Co3Fe3Ni3PdPt2 in Pm, no. 6; PBEsol; volume: 11.9 Å³/atom